DFT results

Ba$_4$HfO$_6$ in R$\bar{3}$c, rhombohedral
functional: HSE06
volume per atom: 18.2 A^3/atom

TbFeSi in P4/nmm, tetragonal
functional: r²SCAN
volume per atom: 18.2 A^3/atom